DFT results

Within r²SCAN, the Y-Mg-Sn compound YMg₁₄Sn in Amm2 is found to have a mean Bader basin volume (Y) of 21.9 Å³, a mean Bader basin volume (Mg) of 19.9 Å³ and a mean Bader basin volume (Sn) of 50.5 Å³.

Within r²SCAN, the lithium thallium plutonium sulfide Li₂Tl₂PuS₄ in C2/m is found to have a mean Bader basin volume (Li) of 3.4 Å³, a mean Bader basin volume (Tl) of 30.6 Å³, a mean Bader basin volume (Pu) of 18.8 Å³ and a mean Bader basin volume (S) of 30.7 Å³.

AmBr₂F in Cm was studied in r²SCAN+rVV10, where its mean Bader basin volume (Am) equals 18.5 Å³, its mean Bader basin volume (Br) equals 35.5 Å³ and its mean Bader basin volume (F) equals 11.1 Å³.

B₆Ba₇FeO₁₈ in R3̄ was studied in r²SCAN+U, where its mean Bader basin volume (Ba) equals 24.0 Å³, its mean Bader basin volume (Fe) equals 7.8 Å³, its mean Bader basin volume (B) equals 1.7 Å³ and its mean Bader basin volume (O) equals 15.9 Å³.

the Ca-Ir-Ga compound Ca₂IrGa₂ in C2/c was studied in r²SCAN, where its mean Bader basin volume (Ca) equals 14.6 Å³, its mean Bader basin volume (Ir) equals 33.8 Å³ and its mean Bader basin volume (Ga) equals 22.7 Å³.

Within r²SCAN, Fe₆Ge₂N in P4/mmm is found to have a mean Bader basin volume (Fe) of 10.8 Å³, a mean Bader basin volume (Ge) of 16.1 Å³ and a mean Bader basin volume (N) of 8.7 Å³.

Within r²SCAN, the neodymium magnesium titanium oxide Nd₂MgTiO₆ in P2₁/c is found to have a mean Bader basin volume (Nd) of 15.8 Å³, a mean Bader basin volume (Mg) of 4.4 Å³, a mean Bader basin volume (Ti) of 6.6 Å³ and a mean Bader basin volume (O) of 12.8 Å³.

Within r²SCAN, GeLa₂Ni₂Si in P6̄m2 is found to have a mean Bader basin volume (La) of 22.3 Å³, a mean Bader basin volume (Ni) of 18.0 Å³, a mean Bader basin volume (Ge) of 22.9 Å³ and a mean Bader basin volume (Si) of 22.0 Å³.

Within r²SCAN, BaCN2 in Pnma is found to have a mean Bader basin volume (Ba) of 26.9 Å³, a mean Bader basin volume (C) of 8.3 Å³ and a mean Bader basin volume (N) of 21.4 Å³.

Within r²SCAN, AsCa₂NSr in P4/mmm is found to have a mean Bader basin volume (Sr) of 18.8 Å³, a mean Bader basin volume (Ca) of 14.7 Å³, a mean Bader basin volume (As) of 47.3 Å³ and a mean Bader basin volume (N) of 19.4 Å³.

Sr2MgIr3Sb4 in P-4m2 was studied in r²SCAN, where its mean Bader basin volume (Sr) equals 19.0 Å³, its mean Bader basin volume (Mg) equals 6.5 Å³, its mean Bader basin volume (Ir) equals 27.0 Å³ and its mean Bader basin volume (Sb) equals 26.5 Å³.

Within r²SCAN+rVV10, the yttrium iridium telluride Y₆IrTe₂ in P6̄2m is found to have a mean Bader basin volume (Y) of 20.4 Å³, a mean Bader basin volume (Ir) of 38.7 Å³ and a mean Bader basin volume (Te) of 39.6 Å³.